Calculated properties

## W₂TiC₃ (I4/mmm)
vdW-DF2 results
formation energy: -0.2 eV per atom

## RhNi₃ (I4/mmm)
GGA-PBEsol results
mean atomic volume: 11 Å^3/atom